First-principles data

rVV10 predicts that C4H9NS3 (P212121, #19) has a mean atomic volume of 11.9 Å3/atom.
r²SCAN gives ZrCrSi4C6 (Pmm2, #25) (under uniaxial strain of -1% in the [001] direction) an a of 3.168 Å, a lattice parameter b of 3.177 Å, a c of 13.56 Å, a crystallographic density Dx of 3.987 g/cc, an average nearest-neighbour interatomic distance of 1.921 Å and a shortest center-to-vertex distance in the Cr coordination polyhedron of 1.908 Å.
AM05 gives Hf2FeIn (P4/mmm) a magnetization M of 0.17 μB/atom.
r²SCAN predicts that SrRh6Sn3As (P-6m2, #187) (applied [11-20]–[1-100] shear of +6.75%) has an average nearest-neighbour interatomic distance of 2.605 Å, a shortest center-to-vertex distance in the As coordination polyhedron of 2.448 Å and a largest As–ligand distance in the first coordination shell of 2.580 Å.
PET-OMat-S (machine-learned potential) predicts that SrCuTeO6 (P-31c, #163) (+1.6% isotropic strain within the (0001) plane) has an E_strain of 4.769 meV/atom and a mean in-plane stress (negative in compression) of 3.296 GPa.
r²SCAN predicts that SrLaAsSe (R3m, #160) has a mean atomic volume of 30.6 Å3/atom.
DFT-LDA gives HfNbMn2 (P4/mmm, #123) a magnetization M of 0.00 μB/atom.
GGA-PBEsol predicts that Ca4MgTe5 (R-3m, #166) (at a pressure of 3 GPa) has a hole eff. mass (directional harmonic avg.) of 0.318 m_e.
r²SCAN gives V6CO2 (P-31m, #162) a mean atomic volume of 10.6 Å3/atom.
WC predicts that CoPtAs (F-43m, #216) has a DOS within ~0.2 eV of EF of 0.871 states/eV per atom, a mean magnitude of the group velocity on the Fermi surface of 2.698 10⁵ m/s, a maximum local spin moment of 0.001 μ_B and a spin polarization P close to the Fermi level of 30.81 %.
TPSS gives 4H-SiC (starting from P63mc structure 2) a theoretical direct band gap of 3.305 eV. In experiments on SiC (3C, F-43m), the smallest direct gap is 6.0 eV (298 K).
HSE gives Pb4SnS4Te (I4mm, #107) (under uniaxial strain of +1% in the [100] direction) a theoretical direct band gap of 0.931 eV.